Task: estimate the DFT-r2SCAN result for an O atom (bonded to 2 In and 1 Ga; 3.28 Å from the defect) at an O vacancy holding one H (charge -1; as H on metal; the missing O was bonded to 3 In and 1 Ga; nearest metals In at 1.6 Å, Ga at 1.7 Å, In at 2.4 Å, In at 2.4 Å and Ga at 3.6 Å) in amorphous In-Ga oxide (In:Ga = 1:1) (remark: such values missed their lab check; a learned potential made the glass; metals trap two of the electrons, and in HSE06 such forms are almost never as stable as charge +1).
Answer: quadrupole coupling C_Q of ¹⁷O 4.20 MHz and field-gradient asymmetry η 0.72

Q: What does rev-vdW-DF2//r2SCAN+rVV10 give for the etch step (*Si)(*SiH)2Si• + Br2(g) → (*Si)(*SiH)2SiBr + Br(g) (the dangling bond taking Br from Br2) on H-terminated Si(110) (one H per surface Si atom) (1.25 nm² cell) (remark: not checked against measurements; without the halogen atom's spin-orbit coupling)?
A: The reaction energy (from the separated reactants to the separated products) is -1.26 eV and the reaction energy (from the separated reactants to the adsorbed products, before desorption) is -1.88 eV.

Q: What does harmonic transition-state theory on r2SCAN+rVV10//rev-vdW-DF2 give for the reaction Al(CH3)2Cl* → Al(CH3)Cl* + CH3* on the Al/Sc termination of Al3Sc(111) precovered by CH3 at 8.6 per nm² (1.16 nm² cell) (remark: the same calculation in rev-vdW-DF2 missed its lab check on clean surfaces' barriers; may be too fast, as any rise to the separated fragments isn't counted)?
A: The log10 of the forward rate constant in s⁻¹ (200 °C) is -12.3, the log10 of the forward rate constant in s⁻¹ (300 °C) is -8.2, the log10 of the forward rate constant in s⁻¹ (400 °C) is -5.3 and the log10 of the reaction probability per collision from the gas (300 °C, if the layer doesn't block it) is -19.9.

Q: What does r2SCAN with half a core hole give for an O atom (of a hydroxyl; neighbours Zn at 2.02 Å (which has 4 O), Zn at 2.13 Å (5 O), In at 2.24 Å (6 O); H at 0.982 Å; 0.98 Å from the defect) at interstitial H (charge +1; as a hydroxyl; nearest metals Zn at 2.3 Å, In at 2.6 Å, In at 2.6 Å, Zn at 2.6 Å and In at 2.9 Å) in amorphous In-Zn-O with In:Zn = 2:1 (1 eV broadening, energy scale calibrated to ZnO's measured peak) (remark: such values missed their lab check; a learned potential made the glass)?
A: The onset of the O K-edge absorption (where the cross-section reaches 0.25 Mb) is 534.12 eV, the centroid of the O K-edge absorption (over 528 to 548 eV) is 539.82 eV, the peak energy of the O K-edge absorption (1st of 3 peaks) is 536.4 eV, the peak energy of the O K-edge absorption (2nd of 3 peaks) is 537.8 eV and the peak energy of the O K-edge absorption (3rd of 3 peaks) is 540.4 eV.

Task: estimate the RPBE on r2SCAN geometries result for Si at the N position (SiN) in Ta5N6 [No. 193] (remark: not checked against measurements).
Answer: solution energy (against bulk Si and N2) 3.86 eV

Q: What does dielectric-dependent range-separated hybrid r2SCAN give for substitutional Co on the W site with an adjacent H adatom in freestanding single-layer 2H-WSe2 (remark: a charge is only barely stable)?
A: The most stable charge with Fermi level in mid gap is 0.00 e, the highest stable charge is 1 e and the lowest stable charge is -2 e.

Task: estimate the HISS result for an O vacancy with added N near the interface of HfO2 on GaN(0001) (0.8 Å into the amorphous HfO2 from interface 1, the Ga face, (0001), of GaN against HfO2) (remark: one site in one model; shallow levels aren't counted; includes a wider rearrangement of the stack; a more oxidized form may be more stable).
Answer: stable charge with the Fermi level at the VBM of GaN 3 e and stable charge with the Fermi level at the CBM of GaN -1 e

Task: estimate the PBEsol ΔSCF on r2SCAN+rVV10 geometries result for a Zr atom (bonded to 3 N and 5 C, and to F of the surface) of intact adsorbed ZrCp(NMe2)3 on fluorinated m-HfO2(-111) slab with 18.3 F atoms per nm² of surface (coverage 0.76 per nm²) (remark: its lab check passed, but had no case like this; the surface is metastable, as it has a lower form; partly dissociated, with a bond stretched by over 18%; its calibration, in a metal, may not carry over; a bond of the surface opens; less sure for a transition metal in a compound).
Answer: core-level Zr 3d5/2 binding energy (from the vacuum level of the adsorbate-free surface, calibrated to one measured line) 187.13 eV